Simulation summary

When the aqueous oxidation of the Si-H bond of Si(SiH3)(NH2)(OH)-H (a cluster model of silicon with nitrogen) by HO2⁻ (3 further explicit waters, etchant at 1 mol/L, multistep oxidation) is calculated with LC-ωPBE-D3(BJ)/SMD//B3LYP-D4 (remark: this method missed its lab check; the change with temperature is unreliable; probably overstates the barrier, as another protonated group would leave first), the log10(k_Eyring/s⁻¹) per bond at 80 °C with 1 mol/L etchant is 0.3.